With r2SCAN+rVV10, we obtain for a phosphorus-for-carbon substitution (P_C) (next to 5 Hf and 1 Zr) in tetragonal Hf3ZrC2N2 [P4mm] (sublattice concentration 1/8) (remark: doubtful: it includes the strain energy of another functional's geometry) a substitution energy E_sub of 1.7 eV.
With DFT-r2SCAN, we obtain for orthorhombic Nb4TaIr11 [Ama2] (dopants far apart) a density of states within about 0.4 eV of the Fermi energy of 0.469 states/eV per atom and a pair association energy (negative favors association) of 0.044 eV.
With DFT-PBEsol, we obtain for MgZn3S2Se2 [Pm] a CBM effective mass of 0.15 m_e.
With PBEsol+DMFT, we obtain for the (100) surface of LuCo2Ge2 [I4/mmm] (5.8 Å film) a largest persistent d-electron local moment in the paramagnet of 0.342 μ_B, a largest instantaneous d-shell magnetic moment of 1.420 μ_B and an effective mass enhancement of 1.448.
Calculations on monoclinic Ga5AlP4As2 [Cm] with DFT (LDA) yield a CBM effective mass of 0.11 m_e.
With r2SCAN+rVV10, we obtain for monoclinic Pt3TiTeSe7 [Cm] an enthalpy of formation of -0.6 eV/atom.
Calculations on a neutral Zn vacancy (next to 4 Se) in Zn4Se3Te [Amm2] (32-atom cell) with DFT-r2SCAN yield a calculated maximum gap around the Fermi energy of 1.691 eV and a calculated HOMO-LUMO energy gap ΔE_HL of 0.000 eV.
With DFT-HSE06, we obtain for the (010) surface plane of orthorhombic TiNb2Mo3 [Cmm2] (4.5-Å-thick slab) (remark: doubtful: it includes the strain energy of another functional's geometry) a surface energy of 2.6 J/m².